First-principles data

Task: estimate the r2SCAN+rVV10 result for one HF molecule on free-standing monolayer h-BN with a triangular 16-atom hole (ten B and six N) whose 12 rim atoms are replaced by O (permeation TS, relaxed defect asymmetric about the sheet plane, one side designated upper).
Answer: widening of the opening (mean in-plane move of the nearest atoms away from the guest) 0.00 Å, largest displacement of an atom of the sheet 0.03 Å, deformation energy of the sheet 0.02 eV and net spin moment 0.00 μB